Computed values

| compound | symmetry | system | method | remark | result |
|---|---|---|---|---|---|
| TiCu4ZnAl2 | P4/mmm | neutral Cu vacancy, 32-atom cell | HSE06 hybrid DFT | - | N(E) within ~0.4 eV of E$_{F}$ 0.325 states/eV per atom |
| Ti2TaMn | P4/mmm | - | HSE06 hybrid DFT | doubtful: it includes the strain energy of another functional's geometry | ΔE$_{f}$ 0.23 eV per atom |
| Bi2 F12 Zn1 | - | atomically thin sheet | r²SCAN+D3(BJ) | - | valence band maximum below the vacuum level 10.90 eV |
| MgHfTi2O7 | C2 | neutral Hf-on-Ti antisite, 33-atom cell, from the pure elements | DFT (PBEsol) | - | ΔE$_{f}$ -0.41 eV |
| Ir3 La2 Mn1 | R-3m | ruthenium-on-iridium substitution (Ru$_{\mathrm{Ir}}$), site fraction 1/12 | r²SCAN+rVV10 | doubtful: it includes the strain energy of another functional's geometry | ΔE$_{sub}$ 1.02 eV |
| Mo2Al2B7C | Fmm2 | close pair | HISS | doubtful: it includes the strain energy of another functional's geometry | pair interaction energy (negative = attractive) 0.596 eV |
| chalcopyrite AGSe | - | tellurium-on-selenium substitution (Te$_{\mathrm{Se}}$), site fraction 1/16 | HSE06 hybrid DFT | doubtful: it includes the strain energy of another functional's geometry | ΔE$_{sub}$ 0.47 eV |
| ordered Mg$_{0.25}$Cd$_{0.75}$S$_{0.25}$Te$_{0.75}$ | R3m | neutral magnesium vacancy (V$_{\mathrm{Mg}}$), 32-atom supercell, elemental reference states | r2SCAN meta-GGA | doubtful | ΔE$_{f}$ 3.94 eV |
| Cd1 Cu2 S1 Si1 Te3 | Pc | - | r2SCAN meta-GGA | - | volume per atom 25.6 Å3/atom |
| Al3 Ba2 Ge4 Mg1 | P-4m2 | neutral aluminum vacancy (V$_{\mathrm{Al}}$) (4-fold site), supercell size: 30 atoms | MS-PBEl | - | N(E) within ~0.4 eV of E$_{F}$ 0.189 states/eV per atom |
| Al2 Cu1 Ir1 | Fm-3m | zinc-on-aluminum substitution (Zn$_{\mathrm{Al}}$), site fraction 1/16 | SG4 | - | ΔE$_{sub}$ 0.73 eV |
| ordered Zn$_{0.5}$Cd$_{0.5}$SnSCl$_{2}$ | C2/m | - | rev-vdW-DF2 | - | hole effective mass (harmonic mean over directions) 1.345 m₀; ΔH$_{mix}$ relative to CdSnSCl$_{2}$ (Cmcm) and ZnSnSCl$_{2}$ (Cmcm) -3.457 meV/atom |